Simulation summary

At the r2SCAN+rVV10 on rescaled r2SCAN geometries level, S trapped at a vacancy of O in IrO2 (space group P42/mnm) (S next to 3 Ir and 1 O) (remark: not checked against measurements) shows a binding energy E_b between the vacancy and the S interstitial (zero-point vibrations omitted, positive if binding is favourable) of 5.42 eV and a S–vacancy binding energy (relative to interstitial S, positive for attraction, with r2SCAN ZPE correction) of 5.44 eV.